formula & symmetry & method & magnetic moment per atom [μB per atom] \\
\hline
TiPtZn2 & Fm-3m & r²SCAN & 0.00 \\